Calculated properties

Task: estimate the PBE0 result for tetragonal CsErO₂ in I-42d.
Answer: V/N 23.3 A^3/atom

Q: What does PBEsol give for ScW2B4 in Immm?
A: The bulk modulus B_0 is 297 GPa.

Task: estimate the r²SCAN result for cubic NaTl₂ScF₆ in Fm-3m.
Answer: shear modulus of elasticity 23 GPa and elastic modulus 60 GPa

Task: estimate the Boltzmann equation in PET-MAD, on a structure that the potential relaxed and DFT didn't result for trigonal Mg₂ZnO₃ in P-3m1 (temperature: 300, grain: 20).
Answer: fractional contribution of the wave-like channel to κ_ph at room temperature from the BTE using a machine-learning potential (MLP) 4.71 %, relative contribution of four-phonon processes to the scattering of heat-carrying modes at room temperature, from the Boltzmann transport equation with a machine-learned potential 7.2 %, Λ_50 at room temperature (phonon BTE, MLIP) 10.6 nm, phonon thermal conductivity along a at room temperature from the BTE with MLIP force constants 13.22 W/mK, lattice contribution to the thermal conductivity along b at room temperature (Boltzmann transport, ML interatomic potential) 13.22 W/mK and κ_L along c at room temperature (MLIP-BTE) 8.69 W/mK

Task: estimate the PBEsol result for tetragonal ThRh₂Zn in P4/mmm.
Answer: formation enthalpy -0.70 eV atom⁻¹

Q: What does HSE06 give for hexagonal AlRhO₃ in P6₃/mmc (temperature: 300)?
A: The component of the lattice thermal conductivity tensor along c at room temperature (DFT-HSE06, BTE) is 39.19 W/mK.

Q: What does r²SCAN give for Al2SeO6 in P321?
A: The κ_L along a at room temperature (BTE, r2SCAN) is 17.72 W/mK, the κ_L along b at room temperature (r2SCAN, phonon BTE) is 17.72 W/mK, the κ_L along c at room temperature (r2SCAN-BTE) is 19.28 W/mK, the phonon mean free path at 50% cumulative lattice thermal conductivity at room temperature (BTE, r2SCAN) is 67.4 nm, the average LTC at room temperature excluding isotope scattering, from r2SCAN Boltzmann transport calculations is 18.63 W/mK and the r2SCAN BTE 4ph share of heat-carrying phonon scattering at room temperature is 1.4 %.

Task: estimate the r²SCAN+rVV10 result for hexagonal Sc₅Sn₃O in P6₃/mcm.
Answer: shear modulus of elasticity 64 GPa and elastic modulus 156 GPa